1. ScMo2O7F (space group P2/c): r2SCAN electron effective mass along a direction 12° from [101̄] 0.84 m0, electron effective mass at 32° from the normal to the bc plane 1.2 m0
2. Cu₃O₂(BO₃) (space group #14): r2SCAN elastic stiffness constant C11 61.5 GPa, elastic stiffness constant C12 26.2 GPa, elastic stiffness constant C13 51.8 GPa, elastic stiffness constant C22 129 GPa, elastic stiffness constant C23 58.7 GPa, elastic stiffness constant C33 294 GPa
3. TaMnRuSi (space group #216): HSE06 theoretical smallest valence-to-conduction band separation at the same k-point 1.17 eV, theoretical band gap with SOC 0.55 eV, theoretical direct band gap with SOC 1.12 eV
4. Sr₆SbAs₂I₃ (space group #12): r²SCAN+rVV10 distance between the nearest strontium and arsenic atoms 3.08 angstrom, distance between the nearest strontium and antimony atoms 3.22 angstrom, distance between the nearest strontium and iodine atoms 3.47 angstrom
5. Ba₂PdCu₃ (space group #69): r2SCAN E_form -0.17 eV atom⁻¹
6. AgCuPS₄ (space group #82): r2SCAN (remark: metallic, and in good metals electrons carry most of the heat) B/G ratio 3.37, longitudinal acoustic velocity 4.12 km s⁻¹, shear wave velocity 1.90 km s⁻¹, mean sound speed 2.14 km s⁻¹, ΘD 228 K, κ_min 0.57 W m⁻¹ K⁻¹
7. Ag₃TeSe₃Br (space group #160): r²SCAN+rVV10 theoretical band gap Eg 1.06 eV
8. Zr₃Ni₂Pd₂Sb₄ (space group #6): r2SCAN elastic stiffness constant C46 -1.5 GPa